According to MS2, tetragonal SrCuSF in P4/nmm has an absorption edge at α = 10 μm⁻¹ of 3.151 eV, a R at 589 nm of 19.30 %, a refractive index at 589 nm of 2.565, an extinction coefficient at 589 nm of 0.065, a refractive index at 193 nm of 2.222 and an extinction coefficient at 193 nm of 0.693.